Crystal & Space group & Case & Functional & Remark & Effective mass of electrons [m0] \\
\hline
ordered Cd$_{0.25}$Zn$_{0.75}$Se$_{0.25}$S$_{0.25}$Te$_{0.5}$ & Cm, monoclinic & - & PBE+D3 & - & 0.10 \\
Zr2N2ClBr & R3m & - & r²SCAN & - & 0.81 \\
ZrAsBr & P3m1 & sheet, 2 layers & PW91 & - & 1.40 \\
SnO & Pmn2$_{1}$, orthorhombic & atomically thin sheet, 1L nanosheet & rev-vdW-DF2 & - & 0.55 \\
Sr2CaMgC4O12 & Pm & - & PBEsol & - & 1.97 \\
BiSbSe$_{2}$I$_{2}$ & Pmc2$_{1}$, orthorhombic & - & LDA & - & 0.25 \\
ZnSiO$_{3}$ & C2/m, monoclinic & - & PBE+rVV10L & - & 0.38 \\
ordered InSe$_{0.5}$S$_{0.5}$ & P-3m1, trigonal & atomically thin sheet, 1L nanosheet & LDA & - & 0.20 \\
SnSi3C4 & P-43m & - & LAK & - & 0.46 \\
Cs4Sn3PbI12 & Im-3m & - & optB88-vdW & - & 0.14 \\
KRbMg4As2S2 & C222 & - & optB88-vdW & - & 0.16 \\
Na$_{3}$I$_{2}$Br & P-6m2, hexagonal & - & r2SCAN+D4 & - & 0.31 \\
K$_{4}$AgAuBi$_{2}$ & C2/m, monoclinic & - & PBE & - & 0.19 \\
Sr4SeS3 & Pm-3m & - & LAK & - & 0.43 \\
Mg$_{3}$Cd$_{3}$S$_{3}$Te$_{2}$Se & P31m, trigonal & - & LDA & - & 0.14 \\
W3MoS6Se2 & Cm & - & optB88-vdW & - & 0.59 \\
Ga2AlInO6 & Cm & - & PBEsol & - & 0.26 \\
ordered Sc$_{0.6}$Al$_{0.4}$N & C2/m, monoclinic & - & PBEsol & doubtful & 0.31 \\
Cs$_{3}$P$_{2}$Cl$_{9}$ & P-3m1, trigonal & - & r²SCAN & doubtful & 0.58 \\
LaYTa$_{2}$O$_{8}$ & C2, monoclinic & - & LDA & - & 1.30 \\
ordered Ta$_{0.5}$Nb$_{0.5}$VSe$_{5}$ & Cm, monoclinic & - & PBE+D3(BJ) & doubtful: the gap is so narrow that the bands may be inverted & 1.61 \\
InScAl2O6 & Cm & - & PBEsol & doubtful: it relaxed to a cell whose proportions differ from the given one's by over 8% & 0.37 \\
ordered Ba$_{0.5}$Sr$_{0.5}$Hf$_{0.5}$Zr$_{0.5}$O$_{3}$ & P2/m, monoclinic & - & PBE & - & 0.52 \\
BaSrTiSnO$_{6}$ & Pmmm, orthorhombic & - & PBE & - & 0.39 \\